{"compound": "Be2 C1 O4", "space_group": "R-3", "method": "r2SCAN meta-GGA", "heat of formation [eV/atom]": -2.17}
{"compound": "Mg2 N4 Na1 Zr5", "space_group": "P-3m1", "method": "r2SCAN meta-GGA", "heat of formation [eV/atom]": -1.28}
{"compound": "RbNaCu2Te2", "space_group": "P-3m1", "method": "r2SCAN meta-GGA", "heat of formation [eV/atom]": -0.65}
{"compound": "B4 Ga2 Mo2 Ta1", "space_group": "Pmma", "method": "r2SCAN meta-GGA", "heat of formation [eV/atom]": -0.45}